Simulation summary

Task: estimate the r2SCAN+rVV10 result for HfCl4 adsorbed on a full inhibitor layer of butanethiol (bound by BuSH + OH* → C4H9S* + H2O; 4.1 per nm²), less one molecule per cell, on amorphous MoO3 with 4.1 OH per nm² (a model of molybdenum's native oxide) (1.46 nm² cell) (remark: not checked against measurements; one patch of a glass that a learned potential made).
Answer: molecular adsorption energy (negative if bound) -1.34 eV

Task: estimate the HSE06-D3(BJ)//r2SCAN+rVV10 result for bis(ethylcyclopentadienyl)ruthenium adsorbed on a full inhibitor layer of hexamethyldisilazane (bound by SiMe3(NHSiMe3) + H* → SiC3H9* + SiC3H11N; 2.8 per nm²), less one molecule per cell, on amorphous SiO₂ with 4.1 OH per 100 Å² of surface (1.45 nm² cell) (remark: not checked against measurements; one patch of a glass that a learned potential made; the slab has a lower form).
Answer: molecular adsorption energy (negative if bound) -0.82 eV

Task: estimate the r2SCAN+rVV10 result for 1-octanethiol adsorbed on clean W(110) (1.48 nm² cell).
Answer: molecular adsorption energy (negative if bound) -2.61 eV

Q: What does rev-vdW-DF2//r2SCAN+rVV10 give for tetrakis(dimethylamido)molybdenum adsorbed on a full inhibitor layer of acetic acid (bound by AcOH → C2H3O2* + ½ H2; 5.6 per nm²), less one molecule per cell, on clean TiN(100) (1.78 nm² cell) (remark: not checked against measurements; its electronic state is in doubt)?
A: The molecular adsorption energy (negative if bound) is -0.91 eV.

Task: estimate the r2SCAN+rVV10 result for (cyclopentadienyl)tris(dimethylamido)hafnium adsorbed on a full inhibitor layer of 3-hexyne (bound by hexyne → C6H9* + ½ H2; 2.7 per nm²), less one molecule per cell, on clean Cu(111) (1.48 nm² cell) (remark: not checked against measurements).
Answer: molecular adsorption energy (negative if bound) -1.00 eV

Task: estimate the r2SCAN+rVV10 result for MoOCl4 adsorbed on a full inhibitor layer of butanal (bound by butanal → C4H7O* + ½ H2; 5.9 per nm²), less one molecule per cell, on clean Mo(110) (1.54 nm² cell) (remark: not checked against measurements; it binds more strongly between the inhibitors; the adsorbed precursor is ionized, so this holds only at about one per cell).
Answer: molecular adsorption energy (negative if bound) -1.94 eV

Q: What does ωB97M-V//r2SCAN+rVV10 give for butanethiol adsorbed on amorphous HfO₂ with 6.7 OH per 100 Å² of surface (1.19 nm² cell) (remark: not checked against measurements; one patch of a glass that a learned potential made)?
A: The molecular adsorption energy (negative if bound) is -1.17 eV.

Q: What does rev-vdW-DF2//r2SCAN+rVV10 give for methoxo(methyl)bis(methylcyclopentadienyl)hafnium adsorbed on Al₂O₃ (amorphous, bare surface) (1.11 nm² cell) (remark: this method missed its lab check on desorption; one patch of a glass that a learned potential made; the adsorbed molecule has a nearly broken bond)?
A: The molecular adsorption energy (negative if bound) is -2.49 eV.